Formula & Symmetry & Case & Functional & Remark & Result \\
\hline
gas-phase oxidative addition of CH$_{3}$CH$_{2}$I to CuI to form Cu(C$_{2}$H$_{5}$)I$_{2}$ & - & - & transition-state theory with Eckart tunneling on r2SCAN-D4//ωB97X-D3(BJ) & the same calculation in ωB97M-V missed its lab check on rates; needs a change of spin, so may be far slower; may be far slower at low pressure; a path in another spin may be far faster; backside and radical paths weren't searched & log10 of the rate constant in cm³ molecule⁻¹ s⁻¹ (100 °C, triplet path, high-pressure limit) -28.6; log10 of the rate constant in cm³ molecule⁻¹ s⁻¹ (200 °C, triplet path, high-pressure limit) -25.3; log10 of the rate constant in cm³ molecule⁻¹ s⁻¹ (300 °C, triplet path, high-pressure limit) -23.1; log10 of the rate constant in cm³ molecule⁻¹ s⁻¹ (400 °C, triplet path, high-pressure limit) -21.6 \\
a bilayer of GaSe-type GaInS2 (S-In-Ga-S from the bottom) on HfSe2 sliding from AbC AccA to AbC BaaB stacking & - & sites lettered from the bottom, anions in capitals, strained to a common lattice & HSE06-D3(BJ) on r2SCAN+rVV10 geometries & not checked against measurements & change in the electrostatic potential step (vacuum above minus below) -36.4 mV; switchable 2D polarization (half the magnitude of the change in the vertical dipole per area) 0.161 pC/m \\
monoclinic hafnium oxide & - & Ca–C complex ($\mathrm{Ca_{Hf}}$–$\mathrm{C_{O}}$), charge-state-specific ground-state geometry & DFT-HSE06 & the pair may not be bound; the supercell may bias an open shell's anisotropy; its two charges lie on unlike sites or axes; not checked against measurements & transition level above the valence band top at a hydrostatic volume change of -1.5% (-1/-3) 3.822 eV; transition level above the valence band top at a hydrostatic volume change of +1.5% (-1/-3) 3.710 eV; transition level above the valence band top at -2% biaxial strain in the (001) plane (-1/-3) 3.849 eV; transition level above the valence band top at +2% biaxial strain in the (001) plane (-1/-3) 3.712 eV; transition level above the valence band top at -1% strain under uniaxial stress along [100] (-1/-3) 3.785 eV; transition level above the valence band top at +1% strain under uniaxial stress along [100] (-1/-3) 3.741 eV \\
amorphous In-Ga-O with In:Ga = 3:1 & - & O atom (bonded to 3 In; 3.94 Å from the defect) at interstitial H (charge +1; as a hydroxyl; nearest metals Ga at 2.5 Å, In at 2.6 Å, In at 2.9 Å, In at 3.0 Å and In at 3.1 Å) & DFT-r2SCAN & not checked against measurements; a learned potential made the glass; without the cell's charged background, about 0.2 eV higher per unit of positive charge; with the core hole its sign may differ & initial-state O 1s binding-energy shift (relative to its element's mean in the defect-free film) 0.10 eV; initial-state O 1s binding-energy shift (relative to the same atom without the defect) 0.05 eV \\
gaseous Se(NEt2)(OH) & - & name: (diethylamido)(hydroxo)selenium & CCSD(T)//ωB97X-D3(BJ) & not checked against measurements & vertical ionization energy 8.50 eV; adiabatic electron affinity 0.27 eV; anion vertical detachment energy 1.81 eV \\
clean NiSi(010) (Pnma setting, b the shortest axis) & - & O atom (bonded to C; O-C 1.16 Å; one of 3 alike) of intact adsorbed Ni(CO)4, adsorbed at an areal density of 0.89/nm² & r2SCAN ΔSCF on r2SCAN+rVV10 geometries & its lab check passed, but had no case like this; the thin slab distorts; the surface is metastable, as it has a lower form; partly dissociated, with a bond stretched by over 18%; at best metastable, as a reacted form is lower & core-level O 1s binding energy (from the Fermi level, calibrated to one measured line) 531.95 eV \\
shorted metal-insulator-metal capacitor with RuAl(110) electrodes and a wurtzite AlN(0001) dielectric & - & 8 cation planes thick, CsCl-type RuAl strained to fit the film, abrupt single-domain model, polarized from bottom to top, with one N vacancy in the outermost layer at the top interface, one per 83 Å², neutral cell & r2SCAN+rVV10 & not checked against measurements; the electrode is strained by up to 6.2%; an electrode reconstructed & vacancy formation energy (relative to N2 at 0 K, uncorrected) 3.11 eV; number of electrons that the defect gives the bottom electrode's own atoms (Bader) 0.11; number of electrons that the defect gives the top electrode's own atoms (Bader) 1.06 \\
amorphous In-Ga-O with In:Ga = 1:1 & - & O atom (bonded to 2 In and 1 Ga; 3.90 Å from the defect) at an O vacancy holding one H (charge -1; as H on metal; the missing O was bonded to 2 In and 2 Ga; nearest metals Ga at 2.3 Å, In at 2.3 Å, Ga at 2.5 Å, In at 2.7 Å and Ga at 2.8 Å) & DFT-r2SCAN & not checked against measurements; a learned potential made the glass; it may ionize in a larger cell; metals trap two of the electrons, and in HSE06 such forms are almost never as stable as charge +1; without the cell's charged background, about 0.2 eV higher per unit of positive charge; with the core hole its sign may differ & initial-state O 1s binding-energy shift (relative to its element's mean in the defect-free film) 0.26 eV; initial-state O 1s binding-energy shift (relative to the same atom without the defect) 0.01 eV \\
perovskite-type PbTiO$_{3}$ & - & (110) epitaxial film at a biaxial misfit strain of 0%, P1 phase, pseudocubic axes chosen so that a ≤ b & DFT-PBEsol & not checked against measurements & mean polar displacement of Ti along a 0.009 Å; mean polar displacement of Ti along b 0.282 Å; mean polar displacement of Ti along c 0.097 Å \\
alpha-alumina & R$\bar{3}$c, rhombohedral & N–Mg complex ($\mathrm{N_{O}}$–$\mathrm{Mg_{Al}}$), charge 0, spin 1, about C1 symmetry, nucleus: O with 3 Al at 1.83 to 1.94 Å and 1 Mg at 2.07 Å, 2.7 Å from the atom with the most spin & r2SCAN on HSE06 geometries & in a test radical the isotropic part was over 25% off the all-electron value & isotropic ¹⁷O hyperfine coupling a -7.15 MHz; axial ¹⁷O hyperfine coupling b (A∥ = a + 2b) -5.67 MHz \\
Cu_2 on the (101) face of α-cristobalite SiO$_{2}$, single silanol number 4.9 OH/nm² & - & minimum-energy configuration found, non-reacted with the surface & HSE06+D3(BJ)//r2SCAN+rVV10 & the same calculation in r2SCAN+rVV10 missed its lab check; the intact adatom is only metastable & binding energy per atom against isolated adatoms (positive if bound) 1.07 eV; energy to detach one atom as an isolated adatom 2.15 eV \\
amorphous Ga-Zn-O with Ga:Zn = 5:1 & - & O atom (bonded to 3 Ga at 1.80 to 2.18 Å), quenched structure 5, no defects & r2SCAN with semicore states & such values missed their lab check; a learned potential made the glass; the sign means little, as η is near 1 & quadrupole coupling C_Q of ¹⁷O 5.06 MHz \\
zircon (ZrSiO$_{4}$) & - & Si vacancy, charge 0, spin 1, about C1 symmetry, nucleus: Zr with 8 O at 1.97 to 2.37 Å, 4.27 Å from the atom with the most spin & DD-PBE0 on HSE06 geometries & a lower, rearranged state exists; the state is in doubt; the isotropic part is numerically unsure by about 3 MHz; the isotropic part lacks core polarization & isotropic ⁹¹Zr hyperfine coupling a -3.46 MHz \\
(111) surface of germanium with every outermost atom terminated by a single hydrogen atom & - & etch step (*Ge)GeCl3 + HF(g) → *GeH + GeCl3F(g) (HF breaking the last Ge-Ge back bond), in-plane cell area of 1.25 nm² & transition-state theory on HSE06-D3(BJ)//r2SCAN+rVV10 with a ωB97M-V cluster correction & r2SCAN+rVV10 missed its lab check on barriers & log10 of the rate of crossing the barrier in s⁻¹ (from the gas at 1 Torr, per free site, 25 °C) -35.1; log10 of the rate of crossing the barrier in s⁻¹ (from the gas at 1 Torr, per free site, 250 °C) -18.9; log10 of the rate of crossing the barrier in s⁻¹ (from the gas at 1 Torr, per free site, 600 °C) -10.2; log10 of the rate constant of crossing the barrier in s⁻¹ (from the adsorbed state, 25 °C) -29.1; log10 of the rate constant of crossing the barrier in s⁻¹ (from the adsorbed state, 250 °C) -11.7 \\
substrate-free film of 2 cation layers cut parallel to (100) from crystalline SnO$_{2}$ of the α-PbO$_{2}$ structure type (Pbcn) & - & bare slab, Miller indices for a 4.7 × 5.7 × 5.2 Å cell & LDA on r2SCAN+rVV10 geometries & not checked against measurements & surface energy (mean of both faces) 1.85 J/m²; energy relative to the bulk rutile (P42/mnm) phase 1768.7 meV per cation; energy of the crystal that it was cut from relative to the bulk rutile (P42/mnm) phase 36.8 meV per cation; magnitude of the difference between its faces' vacuum levels 0.00 eV \\
amorphous In-Ga-O with In:Ga = 1:5 & - & Ga atom (bonded to 6 O at 1.95 to 2.08 Å), quenched structure 7, no defects & LAK on r2SCAN geometries & such values missed their lab check; a learned potential made the glass & quadrupole coupling C_Q of ⁷¹Ga 14.9 MHz \\
gallium nitride (GaN) & - & Be–Be complex ($\mathrm{Be_{Ga}}$–$\mathrm{Be_{Ga}}$), charge -1, spin 1/2, about Cs symmetry, nucleus: Ga with 4 N at 1.93 to 1.98 Å, 2.88 Å from the atom with the most spin & r2SCAN on HSE06 geometries & - & quadrupole coupling eQVzz/h of ⁶⁹Ga -11.1 MHz; net spin on the atom (in its Voronoi cell) -0.003 electrons \\
anatase titanium dioxide & - & Mn replacing Ti, charge -2, spin 5/2, about D2d symmetry, nucleus: O with 2 Ti at 1.86 to 1.87 Å and 1 Mn at 2.19 Å, 2.19 Å from the atom with the most spin, mean of 2 alike & r2SCAN on HSE06 geometries & - & net spin on the atom (in its Voronoi cell) 0.051 electrons \\
O vacancy with added S near the amorphous La$_{2}$O$_{3}$/amorphous SiO$_{2}$ interface & - & 0.5 Å into the a-La$_{2}$O$_{3}$ from interface 1 & DFT-HSE06 & one site in one model; the glass itself may hold the carrier; includes a wider rearrangement of the stack; its depth differs with its charge; this method missed its lab check & transition level above valence band of amorphous La2O3 (0/-2) 4.04 eV \\
NH$_{3}$* dissociation to NH$_{2}$* + H* on Cl/Rh(211) with 5.6 Cl atoms/nm² & - & A = 1.07 nm² & r2SCAN+rVV10//rev-vdW-DF2 & not checked against measurements; the slab's lower magnetic state isn't used & reaction energy (each species adsorbed separately) 0.56 eV \\
cubic GaAl$_{3}$P$_{4}$ & P$\bar{4}$3m, cubic & Co replacing Ga, atomically ordered alloy & r2SCAN with HSE06 band edges & this method missed its lab check & highest stable charge 1 e; lowest stable charge -1 e \\
interstitial-type O defect near the boundary of non-crystalline HfO$_{2}$ on non-crystalline In$_{3}$GaZn$_{2}$O$_{8}$ & - & layer: amorphous HfO$_{2}$, distance from interface 1: 5.1 Å, bonded atoms: 3 Hf + 1 O (charge +2), 3 Hf (charge -2) & TASK & one site in one model; one charge is only metastable; the defect moves or rebonds away from this site; the same calculation in HSE06 missed its lab check & transition level above valence band of amorphous In3GaZn2O8 (+2/0) -1.33 eV \\
wurtzite ZnO & P63mc & In on Zn's site next to a vacancy of O, net spin 1 μB at charge +2 and 0 μB at charge +1 & DFT-r2SCAN & one charge is never the lowest (negative U); the pair isn't bound at some charges; one charge would lose its carrier to a band & mass-weighted displacement ΔQ between the charge states (+2/+1) 4.55 amu^½ Å; largest displacement of an atom between the charge states (+2/+1) 0.29 Å \\
cubic silver (Ag) & Fm$\bar{3}$m, cubic & substitutional Co impurity & DFT-r2SCAN & - & Bader charge of Co 0.32 e; magnetic moment of Co 2.01 μB; shortest Co-Ag distance 2.86 Å \\
one H₂O impurity, intact or dissociated to a hydroxyl pair, in a-Ga-Zn-O (Ga:Zn = 1:2) & - & at a site beside a void where it rests at charge 0 as two hydroxyls, with O bonded to Ga at 1.92 Å, Zn at 2.00 Å, Zn at 2.19 Å, and O bonded to Ga at 1.86 Å, Zn at 1.95 Å, Fermi level at the conduction band minimum, against water vapour & HISS & a learned potential made the glass; not checked against measurements, and a related check on crystals missed; without dispersion; one site in one model & formation energy (charge 0) -1.19 eV \\
N-doped Pca2₁ HfO$_{2}$ with N substituting on 3.12% of the anion sublattice and compensating O vacancies on 1.56% of O sites & - & sharing the in-plane lattice of the polar phase's (111) film at 0% biaxial strain, in the orientation where its own energy is lowest, Hf$_{32}$O$_{61}$N$_{2}$ computational cell & r2SCAN+rVV10 & - & mean Bader charge of Hf 2.71 e; mean Bader charge of O -1.37 e; mean Bader charge of N -1.74 e \\
tetragonal niobium trialuminide (NbAl$_{3}$) & I4/mmm, tetragonal & vacancy-mediated Mo diffusion, Mo substituting for Al together with an Al vacancy as the initial state, whose lowest-energy solute-vacancy complex places Mo on an Nb site & RPBE on r2SCAN geometries & not checked against measurements; an upper bound; activation energies built on it missed their lab check & migration barrier (within the (001) plane) 1.56 eV; upper bound on the migration barrier (in all three dimensions) 1.81 eV; top of the highest hop in which the guest moves (above the lowest guest-vacancy pair) 1.30 eV \\
diamond(111), with one H on each top C atom & - & ordered monolayer of the alkyne C20H38 (C-H* + R-C≡CH → C-CH=CHR*, R = octadecyl), 5.21 molecules per nm², 2 per cell & BEEF-vdW on rev-vdW-DF2 geometries & not checked against measurements & reaction energy per molecule (from the uncoated surface and the gas, negative if favourable) -2.02 eV \\
cubic InAl$_{3}$P$_{4}$ & P$\bar{4}$3m, cubic & Zn replacing In, ordered alloy, chemical potentials referenced to the elemental phases & DFT-HSE06 & not checked against measurements & formation energy with Fermi level in mid gap 0.23 eV; most stable charge with Fermi level in mid gap -1 e; formation energy with Fermi level at valence band top (charge 0) 1.14 eV; formation energy with Fermi level at valence band top (charge -1) 1.43 eV \\
aluminum nitride (AlN) & - & H–Ca complex ($\mathrm{H_{i}}$–$\mathrm{Ca_{Al}}$), total spin moment of 1 μB in the -1 charge state and 0 μB in the -2 charge state & HISS + one-dimensional multiphonon theory with HSE06 coupling & one charge is never the lowest (negative U); the pair isn't bound at some charges; such values missed their lab check badly, and real capture can be far faster & direct multiphonon capture cross-section at 300 K (electron capture at charge -1) 1.8e-21 cm² \\
Al–CH$_{3}$CH(CH$_{2}$)CH$_{3}$ bond scission in adsorbed Al(CH$_{3}$CH(CH$_{2}$)CH$_{3}$)2(EtCp) giving Al(CH$_{3}$CH(CH$_{2}$)CH$_{3}$)(EtCp)* + CH$_{3}$CH(CH$_{2}$)CH$_{3}$* on RuAl(110) with mixed Al/Ru termination & - & - & optB88-vdW//rev-vdW-DF2 & the same calculation in rev-vdW-DF2 missed its lab check & energy of the transition state relative to the gas-phase reactant -3.08 eV \\
near-interface O vacancy in HfO$_{2}$/Ge(001) & - & 0.4 Å into the amorphous HfO2 from interface 1, the upper (001) face of Ge against HfO2, at a site bonded to 2 Ge + 1 Hf & TASK & one site in one model; a nearby site is lower; a lower state of another sort isn't counted; includes a wider rearrangement of the stack; the carrier is trapped on other atoms nearby; a lower structure may be missing; a broken-symmetry spin state; the same calculation in HSE06 missed its lab check & effective correlation energy U (charge +1) -0.32 eV \\